Computed values

| Crystal | Space group | Method | Zero-frequency electronic refractive index | ion-clamped dielectric constant | n at 589 nm | Birefringence in the long-wavelength limit | Birefringence at 589 nm | Abbe value |
|---|---|---|---|---|---|---|---|---|
| (N2H6)(H2PO4)2 | P21/c | r2SCAN+rVV10 shifted to the HSE06 gap | 1.56 | 2.42 | 1.56 | 0.024 | 0.024 | 89 |
| triclinic C18H18SiSn | P-1 | r2SCAN+rVV10 shifted to the HSE06 gap | 1.81 | 3.27 | 1.86 | 0.134 | 0.148 | 23 |